Computed values

hybrid DFT (HSE06) gives a Si vacancy near the interface of SiO2 on Si0.5Ge0.5(001) strained to Si (2.2 Å into the Si0.5Ge0.5 from interface 1, at a site bonded to 2 Ge + 2 Si) (remark: one site in one model) a net spin moment (charge state -2) of 0.00 μB and a shortest distance across the vacancy, Si-Ge (charge state -2) of 2.56 Å.
hybrid DFT (HSE06) gives an N vacancy with added F near the interface of Si3N4 on the polar faces of GaN (distance from interface 2 6.0 Å, within GaN, (000-1) N-face in contact with Si3N4) (remark: one site in one model) a net spin moment (charge state 0) of 0.00 μB, a length of the F atom's shortest bond, to Ga (charge state 0) of 1.891 Å and an intrinsic atomic orbital (IAO) charge of the F atom (charge state 0) of -0.46 e.
RPBE-D3(0) on r2SCAN+rVV10 geometries predicts that free-standing graphene with a four-atom hole (one C and its three neighbours) (supercell of the sheet containing 68 atoms) (remark: the spin state depends on the k-mesh) has a net spin moment of 0.01 μB.
hybrid DFT (HSE06) predicts that an O vacancy near the interface of orthorhombic HfO2(100) on amorphous Al2O3 (3-coordinated site (all Al) in amorphous Al2O3, 3.9 Å away from interface 2) (remark: one site in one model) has a net spin moment (charge state 0) of 0.00 μB and a shortest distance across the vacancy, Al-Al (charge state 0) of 2.68 Å.
hybrid DFT (HSE06) gives an O vacancy with added 2 F near the interface of HfO2/SiO2 on Si(001) (model 2) (depth 0.0 Å in the Si, upper (001) face against SiO2, interface 1) (remark: one site in one model) a net spin moment (charge state +2) of 0.00 μB.
hybrid DFT (HSE06) predicts that a Ge dangling bond (backed by two Ge and one Si) with N in place of the Ge near the interface of SiO2 on relaxed Si0.25Ge0.75(001) (0.5 Å into the Si0.25Ge0.75 from interface 2) (remark: one site in one model) has a net spin moment (charge state -1) of 1 μB, a length of the N atom's shortest bond, to Si (charge state -1) of 1.752 Å, an intrinsic atomic orbital (IAO) charge of the N atom (charge state -1) of -0.97 e and a largest Hirshfeld spin of one atom, on Ge (charge state -1) of 0.18 μB.
HSE06-D3(BJ) on r2SCAN+rVV10 geometries gives one N atom on a free-standing h-BN sheet, one layer thick, with a 21.8° tilt boundary of pentagonal and heptagonal rings containing B–B bonds (at the saddle point for crossing the sheet, with one of the relaxed defect's two inequivalent sides defined as upper) (remark: bonds of the sheet break open; changing places with one of the sheet's atoms may be far easier) a net spin moment of 1 μB.
hybrid DFT (HSE06) gives C on Hf's site near the interface of monoclinic HfO2(001) on amorphous SiO2 (0.4 Å into the monoclinic HfO2 from interface 2, at a site bonded to 7 O) (remark: one site in one model; its depth differs with its charge) a net spin moment (charge state -2) of 0.00 μB, a length of the C atom's shortest bond, to O (charge state -2) of 1.260 Å and an intrinsic atomic orbital (IAO) charge of the C atom (charge state -2) of 0.27 e.
hybrid DFT (HSE06) predicts that Si substituting for C close to the interface between SiO2 and 4H-SiC(1-100) (d = 0.2 Å from interface 2 into a-SiO2, first shell 1 O / 3 Si) (remark: one site in one model) has a net spin moment (charge state -1) of 1 μB, a length of the Si atom's shortest bond, to O (charge state -1) of 1.698 Å, an intrinsic atomic orbital (IAO) charge of the Si atom (charge state -1) of 0.20 e and a largest Hirshfeld spin of one atom, on Si (charge state -1) of 0.26 μB.
hybrid DFT (HSE06) gives N on O's site near the interface of amorphous Al2O3 on amorphous InGaZn4O7 (1.0 Å into the amorphous InGaZn4O7 from interface 1, at a site bonded to 1 Al + 2 Ga + 1 Zn) (remark: one site in one model) a net spin moment (charge state +4) of 1 μB, a length of the N atom's shortest bond, to O (charge state +4) of 1.313 Å, an intrinsic atomic orbital (IAO) charge of the N atom (charge state +4) of 0.13 e and a largest Hirshfeld spin of one atom, on N (charge state +4) of 0.52 μB.
hybrid DFT (HSE06) gives a vacant Si site near the boundary between SiO2 and a Si(111) substrate (1.9 Å into the Si from interface 1, at a site bonded to 4 Si) (remark: one site in one model) a net spin moment (charge state 0) of 0.00 μB and a shortest distance across the vacancy, Si-Si (charge state 0) of 2.74 Å.
hybrid DFT (HSE06) predicts that interstitial O near the interface of ZrO2/SiO2 on Si(001) (d = 0.9 Å into a-SiO2 from interface #1, Si(001) (upper face)/SiO2, CN = 2 (to Si) for q = +1, CN = 2 (to Si) for q = -2) (remark: one site in one model; its rebonding leaves an atom further out short of a bond; the defect moves or rebonds away from this site) has a net spin moment (charge state 0) of 0.00 μB, a length of the O atom's shortest bond, to Si (charge state 0) of 1.627 Å, an intrinsic atomic orbital (IAO) charge of the O atom (charge state 0) of -0.92 e and a largest Hirshfeld spin of one atom, on Si (charge state 0) of -0.17 μB.